| formula | symmetry | case | theory | mean atomic volume [A^3/atom] |
|---|---|---|---|---|
| scheelite-type NaO4Tc | - | - | DFT-LDA | 12.5 |
| Nb5Ti2 | C2/m, #12 | -1% biaxial strain in the (001) plane | MACE-MPA-0 (machine-learned potential) | 17.9 |
| In2O4Pb | Cc, #9 | - | MACE-MPA-0 (machine-learned potential) | 19.5 |
| HMo | P42/mmc, #131 | - | MACE-MPA-0 (machine-learned potential) | 9.5 |